DFT results

1. β-silicon nitride (P63/m, No. 176), Hf_Si-P_Si associate, q = -3: r²SCAN net atomic charge from Bader analysis for one N atom 1.8 Å from the center of the defect -2.03 e, net atomic charge from Bader analysis for one N atom 2.0 Å from the center of the defect -2.21 e, mean Bader charge on 2 N atoms at 2.4 Å from the defect centre -2.18 e, net atomic charge from Bader analysis for one Si atom 2.7 Å from the center of the defect 3.07 e, net atomic charge from Bader analysis for one N atom 2.7 Å from the center of the defect -2.17 e, net atomic charge from Bader analysis for one Si atom 2.8 Å from the center of the defect 3.06 e
2. Ru(0001), with a full layer of H in fcc hollows, N atom (in C8H22N2Si; bonded to H, C and Si) of reacted SiH2(NHtBu)2 (turned into C8H23N2Si (with H from the slab, on Ru)), coverage 0.63 per nm²: r2SCAN on r2SCAN+rVV10 geometries (remark: other products may be lower) Q_Bader of N (ground state) -1.58 e, QTAIM charge of N in the presence of the core hole, including the hole's charge -1.39 e, adsorbate Bader electron gain in the core-hole state (overstates charge transfer) 0.51
3. amorphous InGaZnO4 with 6.9 OH per nm², N atom (in C4H13N2OZr; bonded to 2 C and Zr, and to Ga of the surface) of the adsorbed product of the step O-Zr(NMe2)3* + H2O → O-Zr(NMe2)2(OH)* + HNMe2 (earlier: Zr(NMe2)4 binds at O-H and loses NMe2 as HNMe2), coverage 0.86 per nm²: r2SCAN on r2SCAN+rVV10 geometries (remark: one small patch, and a learned potential made the glass; the surface is metastable, as it has a lower form; the product may have lower forms) Q_Bader of N (ground state) -1.28 e, QTAIM charge of N in the presence of the core hole, including the hole's charge -1.21 e, adsorbate Bader electron gain in the core-hole state (overstates charge transfer) 0.25
4. TiN(100) (clean surface), surface N atom (bonded to 5 Ti, and to Zr of the adsorbate; 0.1 Å above the adsorbate-free surface's top heavy atom) beside the adsorbed product of the step Zr(NEtMe)4 → Zr(NEtMe)3* + NEtMe*, coverage = 0.86/nm2: r2SCAN on r2SCAN+rVV10 geometries (remark: the product may have lower forms) Q_Bader of N (ground state) -1.91 e, QTAIM charge of N in the presence of the core hole, including the hole's charge -1.58 e
5. hydroxyl-terminated hexagonal La2O3(0001) with a surface OH density of 10.0 nm⁻², N atom (in C4H12N2Ti; bonded to 2 C and Ti; accepting an H bond from O; one of 2 alike) of the adsorbed product of the step O-H* + O-Ti(NMe2)3* → (O)2Ti(NMe2)2* + HNMe2 (earlier: Ti(NMe2)4 binds at O-H and loses NMe2 as HNMe2), coverage = 0.83/nm2: r2SCAN on r2SCAN+rVV10 geometries (remark: one of several forms of this termination; the surface is metastable, as it has a lower form; the product may have lower forms) Q_Bader of N (ground state) -1.30 e, peak-to-peak variation of the initial-state nitrogen 1s shift among like atoms 0.07 eV
6. bare Cu2O(111), N atom (in C8H21N2Si; bonded to 2 C and Si, and to Cu of the surface) of reacted SiH2(NEt2)2 (split into C8H21N2Si (on Cu and O) and H (on Cu)), coverage 0.81 per nm²: r2SCAN on r2SCAN+rVV10 geometries (remark: another termination may be more stable; the surface is metastable, as it has a lower form; includes a rearrangement of the slab; other products may be lower) Q_Bader of N (ground state) -1.43 e, QTAIM charge of N in the presence of the core hole, including the hole's charge -1.30 e, adsorbate Bader electron gain in the core-hole state (overstates charge transfer) 0.30
7. hydroxylated m-ZrO2(-111) at a bridging OH coverage of 4.5 nm⁻², N atom (bonded to 2 C and Hf; one of 2 alike) of intact adsorbed Hf(NMe2)4, coverage = 0.75/nm2: r2SCAN on r2SCAN+rVV10 geometries (remark: a bond of the surface opens) Q_Bader of N (ground state) -1.28 e, QTAIM charge of N in the presence of the core hole, including the hole's charge -1.20 e, adsorbate Bader electron gain in the core-hole state (overstates charge transfer) 0.20, peak-to-peak variation of the initial-state nitrogen 1s shift among like atoms 0.29 eV
8. h-boron nitride, Mg_B-Si_B associate, at the experimental lattice parameters, charge state 0: r²SCAN net atomic charge from Bader analysis for one N atom 2.9 Å from the center of the defect -2.18 e, net atomic charge from Bader analysis for one N atom 3.1 Å from the center of the defect -2.29 e, mean Bader charge on 3 B atoms at 3.3 Å from the defect centre 2.22 e, mean Bader charge on 3 B atoms at 3.4 Å from the defect centre 2.21 e, net atomic charge from Bader analysis for one N atom 3.5 Å from the center of the defect -2.27 e, net atomic charge from Bader analysis for one B atom 3.7 Å from the center of the defect 2.22 e
9. titanium carbide (Fm-3m, No. 225), point defect N_i, another low-energy configuration, substitutional N on the C sublattice with the ejected C left off-lattice, N with 6 Ti and 1 C neighbors and 0.17 Å from the closest C site of the perfect crystal: r²SCAN QTAIM atomic charge q(N) -1.64 e, nitrogen atomic volume V from Bader partitioning 11.2 Å3
10. orthorhombic Hf0.5Zr0.5O2 film between (001)-oriented tungsten electrodes, with 6.0 extra oxygen atoms per square nanometer, added N atom (bonded to 4 W at 1.93 to 2.20 Å; in the electrode's outer plane that the polarization points towards) at N on O's site (in the electrode's outer plane that the polarization points towards) in a stack: r²SCAN (remark: one small model of the interface; the stack has a lower, rebuilt form; includes a wider rearrangement of the stack; atoms move off their sites) topological (Bader) charge of N in the ground state -1.49 e
11. amorphous Si2N2O with 1.7 NH2, 3.4 OH and 3.4 NH per nm², surface N atom (bonded to 3 H and Si; donating an H bond to Cl, donating an H bond to N; 0.5 Å below the adsorbate-free surface's top heavy atom) beside intact adsorbed BCl3, coverage 0.85 per nm²: r2SCAN on r2SCAN+rVV10 geometries (remark: one small patch, and a learned potential made the glass; the surface is metastable, as it has a lower form; a bond of the surface opens) Q_Bader of N (ground state) -1.51 e, QTAIM charge of N in the presence of the core hole, including the hole's charge -1.45 e
12. clean NiSi(010) (Pnma setting, b the shortest axis), N atom (bonded to H, C and Si, and to Si of the surface) of intact adsorbed SiH2(NHtBu)2, coverage = 0.44/nm2: r2SCAN on r2SCAN+rVV10 geometries (remark: the thin slab distorts; the surface is metastable, as it has a lower form) Q_Bader of N (ground state) -1.65 e, QTAIM charge of N in the presence of the core hole, including the hole's charge -1.47 e, adsorbate Bader electron gain in the core-hole state (overstates charge transfer) 0.53
13. AlN(10-10) (clean surface), surface N atom (bonded to 3 Al, and to Ga of the adsorbate; 0.1 Å above the adsorbate-free surface's top heavy atom; one of 2 alike) beside reacted GaEt3 (split into C4H10Ga (on Al and N) and C2H5 (on Al)), coverage = 1.08/nm2: r2SCAN on r2SCAN+rVV10 geometries (remark: other products may be lower) Q_Bader of N (ground state) -2.23 e, QTAIM charge of N in the presence of the core hole, including the hole's charge -1.68 e, peak-to-peak variation of the initial-state nitrogen 1s shift among like atoms 0.11 eV